When Cd_In in Y3InO [Pm-3m] (1 in 8) is calculated with r2SCAN, the average DOS within approximately ±0.4 eV of the Fermi level is 0.555 states/eV per atom.